Simulation summary

crystal  symmetry  system  method  remark  result
(101) face of α-cristobalite (SiO2) bearing 4.9 chlorine atoms per square nanometer  -  Mo(CO)6 adsorbed, in-plane cell area 1.63 nm², pressure of the gas 10 Pa  transition-state theory on optB88-vdW//r²SCAN+rVV10  not checked against measurements  base-10 logarithm of the equilibrium fractional coverage of the intact adsorbate at 250 °C, without reactions -8.0
gaseous SnMe(OMe)2  -  name: dimethoxo(methyl)tin  PBE0-D3(BJ)//ωB97X-D3(BJ)  not checked against measurements  vertical IP 7.85 eV; ionization energy (adiabatic) 7.01 eV; EA_vert 1.64 eV; EA_adiab 2.32 eV; anion vertical detachment energy 2.77 eV
a (001) superlattice of perovskite SrTiO3 and BaTiO3  -  2 and 2 cation planes in turn, stress-free, space group Cm, pseudocubic axes a ≤ b  GGA-PBEsol  the same calculation in r2SCAN+rVV10 missed its lab check; the cell is polar, so this may be a frozen ferroelectric's response; its symmetry isn't settled; omits the quantum motion that keeps real SrTiO3 non-polar  soft-mode frequency ωs in the a direction 118 1/cm; polar soft-mode frequency ωSM along b 118 1/cm; soft-mode frequency along the c axis 116 1/cm; soft-mode fraction of the ionic dielectric constant along a 0.40; relative contribution of the soft mode to the lattice dielectric constant along b 0.40; soft-mode fraction of the ionic dielectric constant along c 0.13
zinc blende Ge0.5Si0.5  F-43m  Rh_Ge center  G0W0 from r²SCAN + r²SCAN relaxation energies  less sure for a partly filled d or f shell; not converged with the cell's size; not checked against measurements  (+/0) defect level above the top of the valence band 0.40 eV; (0/-) defect level above the top of the valence band 0.86 eV
bond-breaking step that turns adsorbed CH2CHCCH into adsorbed CH2CHCC plus hydrogen adatom on Al/Rh-terminated RhAl(110)  -  -  harmonic transition-state theory on RPBE//rev-vdW-DF2  -  log10 k_fwd (s⁻¹) at 200 °C 5.3; log10 k_fwd (s⁻¹) at 300 °C 6.9; log10 k_fwd (s⁻¹) at 400 °C 8.1; lg(k_rev/s⁻¹) at 300 °C, site-normalised, unit coverages 6.8; log10 of the reaction probability per gas-surface collision at 300 °C -1.9
Al(CH3CH(CH2)CH3)* + H* → Al* + CH3CH(CH3)CH3* on Al/Sc-terminated Al3Sc(111)  -  -  optB88-vdW//rev-vdW-DF2  this method puts whole depositions too far uphill  ΔE of reaction with adsorbates at infinite separation 0.12 eV
Rh  Fm-3m  Mo substituting for Rh at the (111) coherent twin boundary  r²SCAN  -  molybdenum Bader net charge at the nearest site to the fault plane 1.07 e; nearest-neighbour distance of Mo at the site closest to the fault plane 2.662 Å; QTAIM charge of Mo at a site remote from the fault 1.08 e; nearest-neighbor distance of Mo far from the fault 2.668 Å; ΔV_rel at a site remote from the fault plane 1.5 Å³
amorphous oxide with a metal composition of In:Ga:Zn = 10:1:1  -  O atom (bonded to 2 In and 1 Zn at 1.93 to 2.08 Å), quenched, defect-free, sample ID 4  r²SCAN  such values missed their lab check; a learned potential made the glass  ¹⁷O quadrupolar coupling constant C_Q 4.77 MHz; asymmetry parameter η of the electric field gradient tensor 0.69
amorphous oxide with a metal composition of In:Ga:Zn = 3:2:1  -  In atom (bonded to 5 O at 2.07 to 2.17 Å), quenched, defect-free, sample ID 2  r²SCAN  such values missed their lab check, which had only other elements; a learned potential made the glass  quadrupole coupling constant C_Q of ¹¹⁵In 196 MHz; asymmetry parameter η of the electric field gradient tensor 0.66
the reaction AlCl2* → AlCl* + Cl* on Al-terminated RuAl(100)  -  -  optB88-vdW//rev-vdW-DF2  this method puts whole depositions too far uphill  ΔE of reaction with adsorbates at infinite separation 0.07 eV
SiO2 on GaN(1-100)  -  mean line of the regular N atoms inside the GaN in a stack  PBEsol ΔSCF on HSE06 geometries  one small model of the interface  N 1s BE referenced to the GaN VBM (calibrated to a single experimental peak) 396.25 eV
a free-standing (100) film of 6 cation layers cut from antipolar orthorhombic (Pbca) ZrO2  -  indexed on a 10.1 × 5.3 × 5.1 Å cell, with 2 NH3 taken up on each face per 27 Å² cell  LDA on r²SCAN+rVV10 geometries  not checked against measurements; sensitive to the arrangement of H  absolute vacuum-level difference between the two surfaces 0.00 eV
reaction Cu(Cp)* + O* → Cu* + cyclo[CH(O)CHCHCHCH]* on Cu(111)  -  -  harmonic transition-state theory on optB88-vdW//rev-vdW-DF2  the same calculation in rev-vdW-DF2 missed its lab check on barriers; the saddle is only one stage's, and another may be higher; DFT didn't follow the whole path  common logarithm of the rate constant of the forward reaction in s⁻¹ per site, at 200 °C and unit coverages 2.9; common logarithm of the rate constant of the forward reaction in s⁻¹ per site, at 300 °C and unit coverages 4.6; common logarithm of the rate constant of the forward reaction in s⁻¹ per site, at 400 °C and unit coverages 5.7; lg(k_rev/s⁻¹) at 300 °C, site-normalised, unit coverages 12.4
freestanding (001)-oriented HfO2 thin film 8 cation layers thick, cut from the ferroelectric orthorhombic Pca2_1 phase  -  polar axis: c, adsorbates: none, face labels: as-cut polarization  one-shot HSE06 on r²SCAN+rVV10 orbitals and geometries  not checked against measurements  bulk energy of the parent phase with respect to monoclinic P21/c bulk 71.9 meV per cation
α-Si3N4  -  Hf_Si center, at the 6c position, 4 × N at ⟨d⟩ = 1.74 Å, Δμ = 0 for every species exchanged, relative to its elemental phase  r²SCAN with HSE06 band edges  not converged with the cell's size; not checked against measurements  formation energy with the Fermi level at midgap 0.25 eV; lowest-formation-energy charge state at midgap 0.00 e
the gas-phase dissociation BCl2(acac)⁺ → BCl2⁺ + acac  -  acac: acetylacetonato  ωB97M-V//ωB97X-D3(BJ)  not checked against measurements  0 K dissociation energy 3.77 eV
one H sitting in an O vacancy of amorphous In-Zn oxide having In:Zn = 2:1  -  -  HSE  a learned potential made the glass; not checked against measurements  SD over sites of the vacancy-filling reaction energy per H atom, H2 gas as source, charge 0 before and +1 after filling, EF = E_CBM 0.47 eV; SD over sites of the vacancy-filling reaction energy per H atom, H2 gas as source, charge +2 before and +1 after filling, EF = E_CBM 0.50 eV
wurtzite CoO(0001) with 5.7 bridging OH per nm² (a model of cobalt's native oxide)  -  MoF6 adsorbed, 1.40 nm² cell  HSE06-D3(BJ)//r²SCAN+rVV10  not checked against measurements; includes a rearrangement of the surface  E_ads of the molecule (negative = bound) -3.11 eV
amorphous InGaZnO4 (cooled at 270 K/ps)  -  O atom (neighbours Ga at 1.82 Å (which has 4 O), In at 2.10 Å (5 O), In at 2.45 Å (6 O)), defect-free, quenched sample 4, rearranged to a lower form, 1 eV broadening, energy scale calibrated to ZnO's measured peak  LAK with a full core hole on r²SCAN geometries  not checked against measurements; a learned potential made the glass  σ_peak (O K-edge absorption, 1st of 3 peaks) 0.74 Mb; cross section at the 2nd of 3 maxima in the O K-edge NEXAFS 0.77 Mb; O K-edge XANES peak cross-section (peak 3 of 3) 0.80 Mb
regular C-C bond with added H near the interface of SiO2 on the polar faces of 4H-SiC (model 4)  -  interface 1 (SiO2 on the silicon face, (0001), of 4H-SiC), 1.1 Å into the 4H-SiC  r²SCAN  one site in one model; the defect moves or rebonds away from this site; not checked against measurements  hydrogen binding energy (positive when bound, relative to the free atom) for a charge-conserving reaction at q = -1 3.45 eV; energy gain on capture of a neutral H atom from vacuum (Fermi level at the 4H-SiC conduction-band minimum, positive if exothermic) 2.31 eV
HfF4(100) with a single extra HfF4 formula unit  -  reaction Hf(acac)* + 3 F* → HfF3(acac)(g) at the added Hf atom (originally bonded to 6 F), 1.52 nm² supercell  ωB97M-V//r²SCAN+rVV10  not checked against measurements  energy cost of releasing the etch product from the surface into the gas phase 2.91 eV
gas-phase reaction RhCp(CO)(CNMe) → RhCp(CO) + CNMe  -  CNMe: methyl isocyanide  PBE0-D3(BJ)  not checked against measurements; a ground state's spin is unsure  ΔH_diss(298 K) of the bond 239.3 kJ mol⁻¹; entropy of reaction, ΔS_rxn (T = 298 K, P = 1 bar) 139 J/(mol K)
CHNH2 adsorbed on Si-terminated IrSi(011) (axes b < a < c)  -  -  RPBE//rev-vdW-DF2  the same calculation in rev-vdW-DF2 missed its lab check  formation energy relative to CH4(g), NH3(g) and H2(g) 1.66 eV
amorphous Ga-Zn oxide (Ga:Zn = 1:5)  -  Zn atom (bonded to 4 O at 1.94 to 2.15 Å), defect-free, quenched sample 1  HSE06 on r²SCAN geometries  such values missed their lab check; a learned potential made the glass  C_Q(⁶⁷Zn) 21.7 MHz